First-principles data

Calculations on NbTaSrBa₃O₉ (space group P3m1) (+3% biaxial strain in the (0001) plane, other dimensions held) with evGW@r2SCAN yield a calculated bandgap energy of 5.41 eV.
With B3LYP, we obtain for the gold scandium oxide AuScO₂ (space group R3̄m) a Voigt–Reuss–Hill shear modulus of 49.12 GPa, an aggregate Young's modulus Y (VRH) of 131.8 GPa, an elastic modulus C11 of 207.2 GPa, an elastic modulus C12 of 68.95 GPa, an elastic modulus C13 of 98.13 GPa and an elastic modulus C33 of 354.9 GPa.
With r2SCAN+D4, we obtain for Al₅Sb₃Se₃ (space group Pmm2) (+1.6% uniaxial strain along [010]) a harmonic average of the effective mass of holes over crystal directions of 0.286 m_0.
Calculations on C₄O₆ (space group P2₁/c) with r2SCAN+D3(BJ) (remark: doubtful) yield a harmonic average of the effective mass of holes over crystal directions of 5.030 m_0.
Calculations on mixed-valence perovskite AuCsBr₃ with DFT-PBEsol yield a calculated bandgap energy of 0.36 eV. Measurements on it find an optical gap of 1.6 eV (distorted perovskite, optical reflectivity).
With PBEsol+DMFT, we obtain for the iron boride Fe₃B (space group Pnma) (+0.5% uniaxial strain along [001]) a largest lasting magnetic moment of any d shell in the paramagnetic regime of 1.265 μ_B, a max. instantaneous d moment of 2.108 μ_B and a quasiparticle mass renormalization of 2.367.
Calculations on C₁₁H₁₂FIN₄O₃ (space group P1) (at 1 GPa) with MACE-MPA-0+D3(BJ) (machine-learned potential) (remark: without LO-TO splitting) yield a top zone-centre optical mode of 3627 cm^-1.
With DFT-r2SCAN, we obtain for the barium strontium cadmium telluride Ba₂SrCdTe₄ (space group P2/m) a theoretical density of 5.330 g/cc, an average nearest-neighbor distance of 3.290 Å, a lattice parameter along the a axis of 8.282 Å, a unit cell dimension b of 4.744 Å, a c-axis length of 8.320 Å and a β (conventional cell) of 110.1 °.
With evGW0@PBEsol, we obtain for the gold chloride AuCl₃ (space group P2₁/c) (at 2 GPa) (remark: doubtful: the result may have an error that comes from the set-up or the analysis) a calculated smallest direct gap of 2.936 eV.
Calculations on C2H6O2 (space group P212121) with HSE06+D3(BJ) yield a calculated bandgap energy of 7.39 eV.
Calculations on the Y-Pd-Cu-Ga compound YPd₄Cu₂Ga (space group R3̄m) with WC yield a density of states within about 0.2 eV of the Fermi energy of 0.440 states/eV per atom.
With HSE06+D3, we obtain for H8TiN2F6 (space group P-3m1) (at 3 GPa) a strong-absorption onset (α = 10 μm⁻¹) of 7.342 eV, a reflectance at 589 nm of 4.261 %, a real refractive index (589 nm) of 1.520, an Im(ñ) at 589 nm of 0.000, a real refractive index (193 nm) of 1.729 and an Im(ñ) at 193 nm of 0.000.
Calculations on the V-W-Fe compound V₅WFe₄ (space group P4/mmm) with DFT-r2SCAN (remark: doubtful) yield a cell volume per atom of 13.1 Å3/atom.
With GW (G0W0 from PBE), we obtain for the gallium aluminum phosphide GaAl₂P₃ (space group P3m1) (+0.8% uniaxial strain along [0001]) a calculated bandgap energy of 2.21 eV.
Calculations on C₁₈H₁₀Cl₂ (space group P1̄) (at 2 GPa) with r2SCAN+D3(BJ) yield a calculated smallest direct gap of 1.119 eV.
With GFN1-xTB (tight binding), we obtain for Al₆NP₄As (space group P3m1) (remark: without LO-TO splitting) a top zone-centre optical mode of 498 cm^-1.